Simulation summary

compound; space group; theory; result
Fr3MnO4; #44; r2SCAN+U+rVV10; energy separation to the next valence band of the same spin 0.01 eV
Ni5Ga3Sn2; #63; r2SCAN; K_0 146 GPa
Cs2Rb2ZnAs2; #166; r2SCAN+rVV10; "electron effective mass in the ab plane 0.28 m0; effective electron mass in the c direction 0.30 m0"
Ca3Au3Sn2; #63; r2SCAN; "hyperbolic bandwidth 0.00 eV; average interband contribution to Im(ε) in the 800–2500 nm range 30"
ZnRu2O6; #136; r2SCAN; mean atomic volume 11 Å^3/atom
Sc2HfRh; #63; r2SCAN; "Fermi-level density of states g(E_F) in the presence of SOC 0.89 per eV per atom; atomization energy per atom with SOC 5.30 eV/atom"
La4RuTe3; #13; r2SCAN+rVV10; "d_NN(La–Ru) 2.64 Å; d_NN(La–Te) 3.20 Å"
Ba3SeS2; #15; r2SCAN+rVV10; "elastic constant C11 76.5 GPa; elastic constant C12 24.2 GPa; elastic constant C13 32.6 GPa; elastic constant C22 76.3 GPa; elastic constant C23 32.6 GPa; elastic constant C33 68.0 GPa"
ZrCuSi; P4/nmm; r2SCAN; ρλ figure of merit along the worst transport axis 13.9 ×10⁻¹⁶ Ω m²
La6AuGa; #139; r2SCAN; "interband imaginary permittivity ε″ at 3 eV 8.5; interband imaginary permittivity ε″ at 5 eV 5.0"
AsN4S4F5; #11; r2SCAN+rVV10 shifted to the HSE06 gap; "calculated onset–gap separation (E_onset − E_gap) 0.46 eV; absorption threshold for vertical transitions at α = 10 μm⁻¹ 2.67 eV; absorption coefficient at 589 nm from direct transitions 0.00 per μm; ideal solar cell efficiency η (thickness L = 0.5 μm, direct absorption) 7.9 %"
Y3PdCd3Ge2; P-62m; r2SCAN; "⟨q_Bader⟩(Y) 1.66 e; ⟨q_Bader⟩(Pd) -1.21 e; ⟨q_Bader⟩(Cd) -0.20 e; ⟨q_Bader⟩(Ge) -1.58 e"
KPb(CO3)2; #15; r2SCAN; density of states at the Fermi energy 0.23 per eV per atom
MgSc2SnO6; #146; HSE06; calculated band gap 5.6 eV
Rb2CrVS4; C2/c; r2SCAN+rVV10 shifted to the HSE06 gap; "calculated onset–gap separation (E_onset − E_gap) 0.02 eV; absorption threshold for vertical transitions at α = 10 μm⁻¹ 1.84 eV; absorption coefficient at 589 nm from direct transitions 3.2 per μm; ideal solar cell efficiency η (thickness L = 0.5 μm, direct absorption) 27.0 %"
SrCCl; C2/m; r2SCAN shifted to the HSE06 gap; "refractive index n for 589 nm light polarised almost normal to the a–b plane 1.75; refractive index at 589 nm for light polarized along b 1.75; n(589 nm) at 6° from the a axis 1.89"